Computed values

CaSc7In8Te16 (P-1) was studied in r2SCAN+rVV10, where its elastic shear modulus equals 25 GPa and its Young's modulus equals 61 GPa.
VMgSi2O6 (C2/c) was studied in r2SCAN, where its elastic shear modulus equals 81 GPa and its Young's modulus equals 200 GPa.